DFT results

With DFT-r2SCAN, we obtain for the (50-54)-twin boundary in WC-prototype TaN (remark: not checked against measurements; a lower structure may exist) an ideal work of separation referenced to relaxed pristine surfaces of 3.94 J m⁻². With DFT-r2SCAN, we obtain for the Σ33(554)[1-10] symmetric tilt GB in bcc W (remark: not checked against measurements) an ideal work of separation referenced to relaxed pristine surfaces of 5.06 J m⁻² and an ideal work of cleavage of the bulk crystal on the GB planes of 7.83 J m⁻².